DFT results

LAK on r²SCAN geometries predicts that a Ga atom (bonded to 5 O at 1.87 to 2.11 Å) in amorphous indium gallium zinc oxide with an atomic ratio of In:Ga:Zn = 2:3:1 (pristine, quenched model 6) (remark: such values missed their lab check; a learned potential made the glass) has a quadrupole coupling C_Q of ⁷¹Ga of -13.8 MHz.

LAK on r²SCAN geometries predicts that an O atom (bonded to 4 Zn at 1.93 to 1.99 Å) in amorphous ternary oxide containing gallium and zinc in a mole ratio of 1 to 5 (pristine, quenched model 4) (remark: such values missed their lab check; a learned potential made the glass) has a quadrupole coupling C_Q of ¹⁷O of 1.17 MHz.